Calculated properties

According to r2SCAN+rVV10 with HSE06 band edges, R-3m ScAlCO(01-12) on P213 RuSi(100) has a valence offset (film less substrate) of 0.133 eV and a conduction offset (film less substrate) of 0.605 eV.

According to r2SCAN+rVV10 with HSE06 band edges, a film of tetragonal SnO₂(100) on monoclinic BiScO₃(010) has a valence offset (film less substrate) of -1.31 eV and a conduction offset (film less substrate) of -2.05 eV.

At the r2SCAN+rVV10 with HSE06 band edges level, a film of tetragonal Cs₂HgO₂(101) on rhombohedral RbTmO₂(101̄4) (remark: 4f levels left out) shows a valence offset (film less substrate) of -0.0923 eV and a conduction offset (film less substrate) of -1.80 eV.

According to r2SCAN+rVV10 with HSE06 band edges, a film of tetragonal AlInAs₂(100) [zincblende (110)] on monoclinic TiS₃(001) has a valence offset (film less substrate) of -0.540 eV and a conduction offset (film less substrate) of -0.228 eV.